CuZn2Ga (P4/mmm, tetragonal); PET-MAD-S 1.6 (machine-learned potential); atomic volume 14.2 Å³ per atom
BaCa2Mg (P4/mmm, tetragonal); r2SCAN meta-GGA; unit-cell edge length a 4.032 Å; c 10.48 Å; D_calc 2.356 g/cm3; mean NN distance 3.600 Å
Rb3Cr3Se2S4 (P1); MS-B86bl; net magnetization 0.75 μB per atom
infinite-layer SrCuO2 (P4/mmm, tetragonal), +2.25% strain along [100], no Poisson relaxation; HSE06 hybrid DFT; DOS within ~0.2 eV of EF 0.144 states/eV per atom; E(ε) − E(0) 4.845 meV/atom; uniaxial tensile stress (negative in compression) 5.032 GPa